Simulation summary

When ZrTh$_2$O$_6$ (space group P$\bar{3}$m1) is calculated with hybrid DFT (HSE06), the calculated E$_g$^dir is 5.51 eV.